Computed values

[r2SCAN+U] cubic PuNiRa2O6 (#225): dNN(Pu–O) = 2.08 Å, dNN(Ni–O) = 2.12 Å, dNN(Ra–O) = 2.97 Å
[r2SCAN+rVV10] monoclinic Ag5Ge2Te7 (#5): zz component of the Ge electric-field-gradient tensor in its principal axis system = 4.75 ×10²¹ V/m², germanium electric field gradient (EFG) asymmetry parameter = 0.12, magnitude of the Ge quadrupole coupling constant = 22.5 MHz, highest pure quadrupole resonance frequency of germanium = 3.75 MHz
[DFT (r2SCAN)] Y3IrAg (Fmmm): shear modulus μ = 16.0 GPa, Young's modulus E = 44.7 GPa, Poisson's ratio (μ) = 0.40, mass density = 7.69 g/cc, bulk modulus under hydrostatic loading = 71.2 GPa, A^U = 3.8
[r2SCAN+U] orthorhombic PdNiSr2O5 (#36): average on-site plus induced spin moment μs per Ni = 2 μ_B
[r2SCAN+U] cubic Al2CoO4 (#227): mean atomic volume = 10 A^3/atom
[DFT (r2SCAN)] hexagonal Cu3Ti2Si (#194): ε2 at 0.5 eV excluding the intraband (Drude) term = 69, ε2 at 0.75 eV excluding the intraband (Drude) term = 48, ε2 at 1 eV excluding the intraband (Drude) term = 43, ε2 at 1.25 eV excluding the intraband (Drude) term = 31, ε2 at 1.5 eV excluding the intraband (Drude) term = 23, ε2 at 2 eV excluding the intraband (Drude) term = 21
[r2SCAN+SOC] triclinic C8H9NO9Zn (#2): magnitude of the valence-band spin splitting = 0.00 meV, α (VB spin splitting) = 0.00 eV Å, conduction-band spin splitting Δc = 0.00 meV, conduction-band spin-splitting constant α = 0.00 eV Å
[DFT (r2SCAN)] triclinic Li4TeO5 (#2): electron band mass = 0.72 m_e
[DFT (r2SCAN)] rhombohedral HfSc4N4 (#166): dip position in the reflection spectrum = 440 nm, reflectivity at the dip wavelength = 10 %
[DFT (r2SCAN)] rhombohedral Cr2ScMnSe6 (#146): C15 = 7.5 GPa
[DFT (r2SCAN)] orthorhombic RuLuGe (#62): ρλ product along the least favorable axis = 27.7 ×10⁻¹⁶ Ω m²
[DFT (r2SCAN)] Cu3Ag (C2/c): Cu 3d projected DOS at the Fermi level (states/eV per Cu atom) = 0.094, Ag 4d projected DOS at the Fermi level (states/eV per Ag atom) = 0.050